Calculations on the (100) surface of Ga6PAs5 (space group C2) (17.9 Å film) with r²SCAN+SOC (remark: doubtful: it includes the strain energy of another functional's geometry) yield a surface formation energy of 0.7 J m⁻².
Calculations on a (0001) slab of Mo₂V₃Nb₂ (space group R-3m, rhombohedral) (thickness t = 12.5 Å) with SOGGA (remark: doubtful: it includes the strain energy of another functional's geometry) yield a surface formation energy of 3.1 J m⁻².
With HSE06, we obtain for a (010) slab of Ga₄Ca (space group C2/m, monoclinic) (thickness t = 6.1 Å) (remark: doubtful: it includes the strain energy of another functional's geometry) a surface formation energy of 0.9 J m⁻².
With r²SCAN+rVV10, we obtain for a (100) slab of Ni₆SiS₂ (space group I4mm, tetragonal) (thickness t = 3.5 Å) a surface formation energy of 1.6 J m⁻².
With r2SCAN, we obtain for a (11-20) slab of InAu₃Sc₄ (space group R-3m, rhombohedral) (thickness t = 4.8 Å) a surface formation energy of 1.1 J m⁻².
Calculations on a (100) slab of RhMgSr₂O₆ (space group I4/m, tetragonal) (thickness t = 5.5 Å) with MACE-MPA-0 (machine-learned potential) (remark: not the ground state) yield a surface formation energy of 1.0 J m⁻².
Calculations on a (110) slab of AlGa₂N₃ (space group C222₁, orthorhombic) (thickness t = 4.2 Å) with r2SCAN yield a surface formation energy of 3.6 J m⁻².
With r²SCAN+SOC, we obtain for a (100) slab of Ag₄BaSb₂ (space group P4₂/mnm, tetragonal) (thickness t = 12.7 Å) (remark: doubtful: it includes the strain energy of another functional's geometry) a surface formation energy of 0.5 J m⁻².
With rigid-ion Morse (force field), we obtain for a (100) slab of ZnNi₄O₅ (space group C2/m, monoclinic) (thickness t = 12.8 Å) (remark: not the ground state) a surface formation energy of 3.0 J m⁻².
With HSE06, we obtain for a (10-10) slab of Ni₃CoNb₂ (space group P6₃/mmc, hexagonal) (thickness t = 8.2 Å) (remark: doubtful: it includes the strain energy of another functional's geometry) a surface formation energy of 2.3 J m⁻².
With r²SCAN+SOC, we obtain for a (100) slab of BiInS₂ (space group P2₁/m, monoclinic) (thickness t = 12.5 Å) (remark: doubtful: it includes the strain energy of another functional's geometry) a surface formation energy of 0.3 J m⁻².
Calculations on a (110) slab of BeSiSb₂ (space group I-42d, tetragonal) (thickness t = 8.2 Å) with PBEsol yield a surface formation energy of 0.8 J m⁻².
With PBEsol, we obtain for a (001) slab of lisiguangite (BiPtCuS₃) (thickness t = 6.2 Å) a surface formation energy of 0.4 J m⁻².
With mBEEF, we obtain for a (010) slab of Cu₂SiTe₃ (space group Cc, monoclinic) (thickness t = 6.2 Å) (remark: doubtful: it includes the strain energy of another functional's geometry) a surface formation energy of 0.3 J m⁻².
Calculations on a (11-20) slab of SrLi₂Se₂ (space group P-3m1, trigonal) (thickness t = 8.6 Å) with LDA (remark: doubtful: it includes the strain energy of another functional's geometry) yield a surface formation energy of 0.6 J m⁻².
With mBEEF, we obtain for a (10-10) slab of LaNa₃Cl₆ (space group R-3, rhombohedral) (thickness t = 8.1 Å) (remark: doubtful: it includes the strain energy of another functional's geometry) a surface formation energy of 0.2 J m⁻².
With r2SCAN, we obtain for the (0001) surface of Ca4Zn2Al (space group R-3m) (8.4 Å film) a surface formation energy of 0.4 J m⁻².
Calculations on a (001) slab of Sc₅Sb₄Te (space group I4/m, tetragonal) (thickness t = 5.8 Å) with HSE06 (remark: doubtful: it includes the strain energy of another functional's geometry) yield a surface formation energy of 0.5 J m⁻².
With vdW-DF2, we obtain for a (010) slab of Hf₅MgN₆ (space group C2/m, monoclinic) (thickness t = 4.7 Å) (remark: doubtful: it includes the strain energy of another functional's geometry) a surface formation energy of 2.8 J m⁻².
Calculations on a (101) slab of ThCr2Si2-type Co₂RbSe₂ (space group I4/mmm, tetragonal) (thickness t = 11.0 Å) with PET-OMat-S (machine-learned potential) yield a surface formation energy of 0.4 J m⁻².
Calculations on the (010) surface of Y2IrNi (space group P21/m) (6.1 Å film) with PBEsol yield a surface formation energy of 1.6 J m⁻².
Calculations on a (11-20) slab of In₂AgAuNi (space group P3m1, trigonal) (thickness t = 8.8 Å) with optB86b-vdW (remark: doubtful: it includes the strain energy of another functional's geometry) yield a surface formation energy of 1.0 J m⁻².
With r2SCAN, we obtain for a (100) slab of TaHfSi (space group P4/nmm, tetragonal) (thickness t = 9.5 Å) a surface formation energy of 2.6 J m⁻².
Calculations on a (110) slab of Cu₂GeS₃ (space group Cmc2₁, orthorhombic) (thickness t = 11.1 Å) with LDA (remark: doubtful: it includes the strain energy of another functional's geometry) yield a surface formation energy of 0.6 J m⁻².
Calculations on a (100) slab of CuAu₄ (space group I4/m, tetragonal) (thickness t = 6.4 Å) with r2SCAN (remark: doubtful: it includes the strain energy of another functional's geometry) yield a surface formation energy of 1.2 J m⁻². In the lab, Cu0.2Au0.8 (alloy) shows a mean surface energy of 1.14 J/m² (1123 K).
With HSE06, we obtain for the (11-20) surface of ScHfN2 (space group R-3m) (9.5 Å film) (remark: doubtful: it includes the strain energy of another functional's geometry) a surface formation energy of 3.2 J m⁻².
With r2SCAN, we obtain for the (100) surface of β-PbO2 (space group P42/mnm) (5.0 Å film) a surface formation energy of 1.0 J m⁻².
With HSE06, we obtain for a (10-10) slab of SnCe (space group P6₃/mmc, hexagonal) (thickness t = 15.1 Å) (remark: doubtful: it includes the strain energy of another functional's geometry) a surface formation energy of 0.6 J m⁻².
Calculations on a (001) slab of Tl₂BeGeTe₄ (space group I-42m, tetragonal) (thickness t = 6.5 Å) with r2SCAN yield a surface formation energy of 0.5 J m⁻².
Calculations on a (110) slab of Al₄Ga₂Ba (space group Cmmm, orthorhombic) (thickness t = 8.6 Å) with LDA yield a surface formation energy of 0.8 J m⁻².
With vdW-DF-cx, we obtain for the (010) surface of PdAgS4 (space group P2/c) (7.7 Å film) (remark: doubtful: it includes the strain energy of another functional's geometry) a surface formation energy of 0.5 J m⁻².
With WC, we obtain for a (010) slab of ZnCu₂SiS₃Te (space group Cm, monoclinic) (thickness t = 11.3 Å) (remark: doubtful: it includes the strain energy of another functional's geometry) a surface formation energy of 0.5 J m⁻².